crystal & symmetry & method & ΔHf [eV/atom] \\
\hline
monoclinic Ba2Ti2Te5 & #6 & r²SCAN & -1.34 \\
monoclinic Sc2NbO5 & #14 & r²SCAN & -3.41 \\
Li22PdTe12 & P-4m2 & r²SCAN & -1.11 \\
cubic MnFeCo2 & #225 & r²SCAN & -0.20 \\
orthorhombic NiMn2O6 & #58 & r²SCAN+U & -1.40 \\
trigonal CdAl3Sb5 & #156 & r²SCAN+rVV10 & -0.12 \\
NiO2 & P42/mnm & r²SCAN & -0.76 \\
orthorhombic TiCu3Si3 & #63 & r²SCAN & -0.16 \\
monoclinic Sc3NbN4 & #13 & r²SCAN & -1.98 \\
tetragonal AgScMoO5 & #139 & r²SCAN & -2.10 \\
tetragonal GeIrO4 & #113 & r²SCAN & -1.38 \\
orthorhombic Al3CO2 & #44 & r²SCAN+rVV10 & -1.68 \\